At the r2SCAN level, VBO4 (I-4, no. 82) shows a ρ of 2.48 g cm⁻³, an E_hull (compound itself excluded from the hull) of 15 meV atom⁻¹ and a cohesive energy of the solid of 6.19 eV atom⁻¹.
According to r2SCAN, Nd2MgGe2 (P4/mbm) has a volume of 24.5 Å³/atom.
At the r²SCANh level, Ca3MoO6 (R-3, no. 148) shows a magnetic moment of 0.00 μB/atom.
At the phonons at Γ and the response to a field (r²SCAN) level, Cs3Bi7Se12 (Cm, no. 8) shows a relative permittivity εr (static, AMSET input) of 46.5 and an effective polar optical phonon energy ħω_po of 18 meV.
At the r²SCAN+rVV10 level, Cu2HgSnTeS3 (Cm) shows an upshift of the highest-wavenumber Raman line at 1% compressive linear strain of 14.9 cm-1.
At the r²SCAN+rVV10 level, a KOsSi(001) slab (P4/nmm, no. 129) shows a work function of 2.10 eV.
According to r2SCAN, a Ca3Pd2Zn9(001) slab (Immm, no. 71) has an E_surf of 0.94 J/m^2.
According to r²SCAN, from the Fermi surface, Hf3C2O (Immm, no. 71) has an average plasma frequency ωp of 6.16 eV.
According to r2SCAN, YAu2Si2 (I4/mmm) has a bulk modulus B0 of 127 GPa.
At the r²SCAN+rVV10 level, a Bi8Te3(01-18) slab (R-3m, no. 166) shows an E_surf of 0.48 J/m^2.
At the r²SCAN+rVV10 level, TlMgAsO4·6H2O (Pmn21, no. 31) shows a formation energy from the elements of -1.30 eV atom⁻¹.
According to r2SCAN, La6CoPb2 (Fm-3m) has a volume of 31.7 Å³/atom.
According to HSE06, Ca2TmSbO6 (R-3, no. 148) has an ω_max(Γ) in HSE06 without LO-TO splitting of 762 cm-1, a HSE06 differential Raman cross section per unit volume of the most intense peak above 50 cm⁻¹ of 89.1 10⁻⁹ per cm and steradian, a total Raman scattering efficiency above 50 cm⁻¹ (HSE06, LO modes excluded) of 205.3 10⁻⁹ per cm and steradian, a HSE06 area fraction of the strongest peak in the Raman spectrum of 43 % and a position of the strongest Raman peak (HSE06) of 762 cm-1.
At the HSE06 level, CdGa4As4S (R3m, no. 160) shows a theoretical minimum direct band gap of 1.18 eV, a ρ of 5.13 g cm⁻³ and an E_hull (compound itself excluded from the hull) of 9 meV atom⁻¹.
At the G0W0 from r²SCAN level, ordered InSe0.75S0.25 (R3m, no. 160) (start: r²SCAN, carriers: electrons) shows a G0W0 electron effective mass along the lightest direction of 0.14 mₑ, a G0W0 electron effective mass along the heaviest direction of 0.16 mₑ, an assured DOS mass md* for electrons from G₀W₀ of 0.15 mₑ, an n-type Fermi surface complexity factor Nv*K* from G0W0 of 1 and an assured Nv*K* for electrons from one-shot GW of 1.
According to r2SCAN, Sc2InS (R-3m) has an electrical resistivity of a square nanowire 8 nm wide at 300 K (r2SCAN, with any SOC correction) of 40.7 μΩ cm, a τ_Drude (300 K, r2SCAN, SOC-corrected where applicable) of 12.2 fs, a phonon-limited resistivity at 77 K from the Ziman formula (r2SCAN, including any spin-orbit correction) of 4.70 μΩ cm, a Drude plasma frequency from r2SCAN, SOC-corrected where applicable of 3.77 eV, a phonon-limited temperature coefficient of resistivity α (300 K) of 0.366 % per K and a r2SCAN electrical resistivity anisotropy ratio (max/min, including any SOC correction) of 1.52.
At the anisotropic Eliashberg theory in r²SCAN level, ZrZnGa2 (P4/mmm, no. 123) shows a superconducting transition temperature from anisotropic Eliashberg theory in r2SCAN, including any correction for spin-orbit coupling of 0.0 K.
At the r2SCAN level, the (11-1) surface of Ba2GeP2 (P21/c) shows a valence band maximum below the vacuum level of 2.91 eV.
According to r2SCAN, MgZr(BO3)2 (R-3, no. 148) has a shear modulus G of 82 GPa and a Young's modulus E of 209 GPa.
According to Boltzmann equation in the hybrid HSE06, Ga2VO4 (Imma) has a ratio of coherences' conductivity κC to total lattice thermal conductivity at 300 K (Boltzmann equation, HSE06) of 1.63 % and an average phonon broadening relative to mode frequency at 300 K from the BTE with the HSE06 hybrid functional of 1.17 %.
According to r2SCAN, a SrFeIrO6(10-11) slab (P312, no. 149) (remark: may be polar) has an E_surf of 0.88 J/m^2.
According to r2SCAN, Ho4HfIr5 (P4/mmm, no. 123) has a volume of 19.0 Å³/atom.
According to r2SCAN, Ba2Ag3InSn4 (P-4m2, no. 115) has a formation energy from the elements of -0.45 eV atom⁻¹.
According to r2SCAN, Ir has a formation energy from the elements of 0.00 eV atom⁻¹.
At the r2SCAN level, LaNi2B2 (C2/c, no. 15) shows an electrical resistivity of a square nanowire 8 nm wide at 300 K (r2SCAN, with any SOC correction) of 69.5 μΩ cm, a τ_Drude (300 K, r2SCAN, SOC-corrected where applicable) of 9.5 fs, a phonon-limited resistivity at 77 K from the Ziman formula (r2SCAN, including any spin-orbit correction) of 6.96 μΩ cm, a Drude plasma frequency from r2SCAN, SOC-corrected where applicable of 3.04 eV, a temperature coefficient of the phonon-limited resistivity at 300 K (r2SCAN, with any spin-orbit correction) of 0.413 % per K and a resistivity anisotropy ρ_max/ρ_min of 1.49.
At the HSE06 level, ScIn3S6 (I41/amd, no. 141) shows a theoretical minimum direct band gap of 1.90 eV.
According to r²SCAN+U, KGdCuO3 (C2/m, no. 12) has a volume of 14.4 Å³/atom.
According to r2SCAN, Al4C2SeS (P3m1) has a bulk modulus B0 of 42 GPa.
At the Meep, on r²SCAN+U with the gap of HSE06 level, CaVO2 (I41/amd, no. 141) shows a 365 nm extinction ratio as a wire-grid polarizer of 0.0 dB and a transmittance of the wire-grid polariser at a wavelength of 365 nm of 96 %.
According to HSE06, kesterite Cu2BeSnSe4 has a theoretical Eg of 1.20 eV.
According to r2SCAN, Sc8N5 (R-3m, no. 166) has a ρ of 3.81 g cm⁻³, an E_hull (compound itself excluded from the hull) of 43 meV atom⁻¹, a cohesive energy of the solid of 5.97 eV atom⁻¹ and a N(EF) of 0.54 per eV per atom.
At the r2SCAN level, an Ir5In2Sn5(312) slab (I4mm, no. 107) shows an E_surf of 1.28 J/m^2.